1. monoclinic HfO2 (P21/c), C on O's site next to interstitial H, charge 0, spin 1/2, on the O site with 3 Hf at a mean 2.08 Å, about C1 symmetry, nucleus: O with 4 Hf at 2.16 to 2.28 Å, 2.88 Å from the atom with the most spin: r²SCAN on HSE06 geometries (remark: this charge is never the stable one) spin-up minus spin-down electron count in the atom's Voronoi cell 0.024 electrons
2. Si₀.₅Ge₀.₅(100)-p(2×2) (clean, buckled dimers), recoil ejection of Ge from the surface, kick along the outward normal to the Ge atom, which has 2 Ge-Ge and 1 Ge-Si bonds to the surface and is outermost, 1.22 nm² cell at 0 K, one trajectory after a recoil of 7.518 eV: r²SCAN molecular dynamics normal component of the Ge kinetic energy after 13.26 fs 6.69 eV, normal component of the Ge kinetic energy after 24.39 fs 5.35 eV, normal component of the Ge kinetic energy after 39.78 fs 3.73 eV, normal component of the Ge kinetic energy after 58.18 fs 2.58 eV, normal component of the Ge kinetic energy after 75.94 fs 1.93 eV, normal component of the Ge kinetic energy after 99.55 fs 1.35 eV
3. In(S₂O₃)(H₂O)₅⁺ (aq), octahedral, singlet, ligand bound by 1 S; ligand, in any protonation state: thiosulfate: B3LYP-D4/C-PCM with 12 explicit outer waters (remark: a structure keeps a stray imaginary mode) average In–S(ligand) bond length 2.522 angstrom, mean In–O(water) bond distance 2.239 angstrom, total number of HBs donated to the outer solvating waters 8, hydrogen-bond number N_HB (donor: outer waters, acceptor: solute) 5
4. In-doped layered hexagonal AlN (8.33% of cation sites, layers held flat), film constrained in plane to the (0001) net of the wurtzite phase, equibiaxial strain +2%, alloy modeled by one Al₄₄In₄N₄₈ SQS: r²SCAN (remark: not checked against measurements) energy above the wurtzite film 332.9 meV per formula unit
5. HF adsorbed on CH₃-terminated Si(111), with one CH₃ on each top Si atom, associative (non-dissociative) adsorption at 0.87 nm⁻²: RPA@PBEsol//r²SCAN+rVV10 (remark: not checked against measurements) energy of adsorption, negative when adsorption is favorable -0.06 eV
6. CoSi2, (375) surface, fluorite structure, unreconstructed, terrace ending in a whole Si-Co-Si layer, vicinal to (111), second lowest-energy edge termination in PBEsol at midway chemical potentials, whose least coordinated atom is Si with 5 neighbours, stoichiometric: r²SCAN+rVV10 on rescaled PBEsol geometries (remark: not checked against measurements) surface energy 2.32 J m⁻²
7. a (111) superlattice of perovskite SrTiO3 and CaTiO3, 1 and 1 cation planes in turn, stress-free, space group Pmn21, pseudocubic axes a ≤ b ≤ c, single domain at 0 K and fixed strain: r²SCAN+rVV10 with PBEsol's Born charges and ε∞ (remark: this method missed its lab check; functionals disagree over twofold along one direction; the cell is polar, so this may be a frozen ferroelectric's response; omits the quantum motion that keeps real SrTiO3 non-polar) mean static dielectric constant ε_0 376, out-of-plane static dielectric constant 311, ε_a(0) 670, zero-frequency dielectric constant for E ∥ b 229, total (ionic + electronic) dielectric constant in the c direction 229
8. 3C-GaP, native P interstitial (Pᵢ), lowest-energy configuration for each charge state: HSE06 (remark: not checked against measurements) P_min (q = 0), lowest principal value of the elastic dipole tensor P_ij (P > 0 for expansion) 5.5 eV, middle principal value of the elastic dipole tensor P_ij at q = 0 (positive = expands the crystal) 9.0 eV, largest principal value of the elastic dipole tensor in charge state 0 (positive for lattice expansion) 21.3 eV
9. β-Si3N4(0001) with 6.0 OH and 6.0 NH per nm², etch step (*N)2SiF2 + H2O(g) → (*N)SiF2(OH) + *NH (H2O breaking the Si-N back bond; once the site has reacted with 1 HF; the site also has a dative bond to *NH2), 1.50 nm² cell: r²SCAN+rVV10 (remark: not checked against measurements; the surface is metastable, as it has a lower form) reactant adsorption energy (negative if bound) -0.85 eV, energy of reaction (infinitely separated reactants to product) -0.11 eV
10. surface step H₂O* + I* → HI* + OH* on the (0001) face of cobalt: r²SCAN+rVV10//rev-vdW-DF2 (remark: not checked against measurements) ΔE of reaction with adsorbates at infinite separation 1.32 eV
11. the gas-phase ion-pair formation e⁻ + GeHMeCl2 → GeHMeCl⁺ + Cl⁻ + e⁻: CCSD(T)//ωB97X-D3(BJ) (remark: not checked against measurements) thermochemical onset at 0 K 8.09 eV
12. pair of bare Ru(0001) and, as its reference, amorphous HfO₂ with 6.7 OH/nm², initial uptake of MoO2Cl2 after the inhibitor butylphosphonic acid (100 Pa; a layer with a one-molecule gap in each cell wherever it stays), under 10 Pa of precursor: transition-state theory on optB88-vdW//r²SCAN+rVV10 (no better than guessing on published processes) (remark: r2SCAN+rVV10 missed its lab check on sticking probabilities; first steps on ideal surfaces, not a film's selectivity; one patch of a glass that a learned potential made; the limits are for a further step that takes 1 s or no time; this approach missed its lab check on selectivity; uptake on HfO2 is rough) lower limit of the common logarithm of the Ru(0001)-to-HfO₂ uptake-rate ratio at 250 °C 0.1, upper limit of log10(R_Ru(0001)/R_HfO₂) for uptake at 250 °C 2.9
13. Mo(NH₂)I(ad) → Mo(NH₂)(ad) + I(ad) on β-Mo₂N(001) (Mo/N-terminated): RPBE//rev-vdW-DF2 (remark: this method puts whole depositions too far uphill; the program warned about an electronic state) ΔE of reaction with adsorbates at infinite separation 0.41 eV
14. low-density amorphous InGaZnO₄ (4.75 g/cm³), O atom (bonded to 1 In, 1 Ga and 1 Zn at 1.81 to 2.05 Å), non-defective cell, melt-quench realization 8: r²SCAN (remark: such values missed their lab check; a learned potential made the glass) ¹⁷O quadrupole coupling C_Q (eQV_zz/h) 5.99 MHz, quadrupolar asymmetry 0.12
15. free-standing (001) slab of polar orthorhombic (Pca21) ZrO₂ with 12 cation layers, polarized along c, with F⁻ adsorbates on the positive surface and fluorine substituted for oxygen on the negative, each at a coverage of 1 per 27 Å²: one-shot HSE06 on r²SCAN+rVV10 orbitals and geometries (remark: not checked against measurements) surface energy (mean of both faces, relative to the crystal and free HF and H2O at 0 K) 0.96 J m⁻², formation energy relative to bulk monoclinic P21/c and gas-phase HF and H₂O at 0 K 195.8 meV per cation, bulk energy difference ΔE, parent phase minus monoclinic (P21/c) phase 62.4 meV per cation
16. the gas-phase reaction Ga(allyl)Cl2 → GaCl2 + allyl: CCSD(T)//PBE0-D3(BJ) (remark: not checked against measurements; the program warned about an electronic state) bond dissociation enthalpy at 298 K 254.2 kJ/mol
17. gas-phase ion-pair formation e⁻ + TeCl(NEtMe) → TeCl⁻ + NEtMe⁺ (rearranged) + e⁻: ωB97M-V//ωB97X-D3(BJ) (remark: not checked against measurements) thermochemical onset at 0 K 4.79 eV
18. Ge-I, substitutional C (C_Ge), experimental lattice constants, q = 0: r²SCAN (remark: such values missed their lab check; one k-point can split like atoms by about 0.3 eV) ΔE_B(Ge 2p) relative to the perfect crystal (initial state, mean of 4 atoms 2.1 Å from the defect centre) 0.43 eV, ΔE_B(Ge 2p) relative to the perfect crystal (initial state, mean of 11 atoms 3.9 Å from the defect centre) 0.04 eV, ΔE_B(Ge 2p) relative to the perfect crystal (initial state, mean of 4 atoms 4.7 Å from the defect centre) -0.07 eV
19. gaseous N2H, name: diazenyl radical: r²SCAN-D4//ωB97X-D3(BJ) (remark: not checked against measurements) vertical electron detachment energy of the weakly bound anionic fragment complex 0.73 eV
20. amorphous TiO2 with 4.1 OH per nm², reaction Ru(cymene)(chd) → Ru(cymene)* + chd (Ru(cymene)(chd) = (1,3-cyclohexadiene)(p-cymene)ruthenium), 1.46 nm² cell, gas at 10 Pa: transition-state theory on optB88-vdW//r²SCAN+rVV10 (remark: r2SCAN+rVV10 missed its lab check on sticking probabilities; a higher saddle may lie on the way; a lower path may exist; a spin crossing wasn't calculated; one patch of a glass that a learned potential made; the saddle covers only part of the step; with estimated vibrations) lg(k/s⁻¹) for the reaction starting from the adsorbed state, 250 °C -3.9
21. 3C-SiC (F4̄3m, No. 216), H in an interstitial position (Hᵢ), +1 charge state, 1 × 10²⁰ defects per cm³, at 300 K within the relaxation time approximation, excluding scattering by free carriers: r²SCAN + T-matrix and Boltzmann transport (remark: this method missed its lab check on dopants that give free carriers; the defect's scattering is probably a little low; rough, as an atom is too loosely held to be harmonic; its structure depends on the supercell's size) frequency up to which the spectral thermal conductivity integrates to 50% of κ_lat 7.2 THz, phonon mean free path (MFP) at which cumulative κ reaches 50% of the total 110 nm
22. the reaction CH2N* → HCN* + H* on Si-terminated MnP-type RhSi(011) (axes b < a < c): r²SCAN+rVV10//rev-vdW-DF2 (remark: the same calculation in rev-vdW-DF2 missed its lab check) forward barrier E_a,fwd, referenced to the adsorbed reactant 0.92 eV
23. aqueous cleavage of the B-O bond of B(OH)2-OSi(OH)3 (a cluster model of borosilicate glass) by water (helped by acetic acid), associative alternative to the lowest reaction path identified, at 1 M etchant with 3 more explicit waters: ωB97M-V/SMD//B3LYP-D4 (remark: this method missed its lab check) overall free-energy barrier ΔG‡ (25 °C, largest climb from the reactants or any earlier minimum) 53.8 kJ/mol
24. amorphous SiO₂ with 4.1 OH/nm², reaction O-H* + Hf(MeCp)2Me(OMe) → O-Hf(MeCp)2Me* + MeOH (Hf(MeCp)2Me(OMe) = methoxo(methyl)bis(methylcyclopentadienyl)hafnium) at a full inhibitor layer of trimethoxy(propyl)silane (bound by Si(nPr)(OMe)3 + H* → SiC5H13O2* + CH4O; 2.8 per nm²), A = 1.45 nm², P = 10 Pa: transition-state theory on ωB97M-V//r²SCAN+rVV10 (remark: not checked against measurements; from a constrained structure, not a true saddle; one patch of a glass that a learned potential made; the final products' energy is unknown; the slab has a lower form; with estimated vibrations) log10 of the net rate per site in s⁻¹ at 150 °C, ignoring competing reactions -43.0, log10 of the net rate per site in s⁻¹ at 250 °C, ignoring competing reactions -35.7, log10 of the net rate per site in s⁻¹ at 350 °C, ignoring competing reactions -30.8